{"compound": "tetragonal Fe1 Nb1 Ni2", "space_group": "I4/mmm", "method": "r²SCAN", "bulk modulus [GPa]": 200}
{"compound": "monoclinic Fe2 O5 Te1", "space_group": "P21/c", "method": "r2SCAN+U", "bulk modulus [GPa]": 102}